Calculations on SrAlSiO4F [C2/c] with HSE06+BSE yield a BSE refractive index at 589 nm of 1.754.
Calculations on Fr2BaSrF6 [Fm-3m] with HSE06+BSE yield a BSE refractive index at 589 nm of 1.571.
With HSE06+BSE, we obtain for AlBN₂ [Pmn2₁, No. 31] (biaxial ε∥ = +1%, (100) plane) a BSE refractive index at 589 nm of 2.228.
With HSE06+BSE, we obtain for GaAl₇N₈ [Cmmm, No. 65] a BSE refractive index at 589 nm of 2.357.